DFT results

According to PBE, ordered ScAl$_{0.75}$Ga$_{0.25}$O$_{3}$ (space group R3) (remark: doubtful: it includes the strain energy of another functional's geometry) has a mixing energy relative to ScGaO$_{3}$ and ScAlO$_{3}$ in the R32 structure of 0.160 meV per atom.